an extra B atom in amorphous Ru50Ta50, in one cell, at the highest saddle of the easiest endless path, with nearby atoms Ru 1.97, Ru 2.00, Ru 2.00, Ta 2.25, Ru 2.51 Å away, without zero-point energy by r2SCAN meta-GGA (remark: not checked against measurements; a learned potential made the glass) => apparent activation energy of permeation per atom, α-rhombohedral B reference 0.96 eV, activation barrier for diffusion 2.35 eV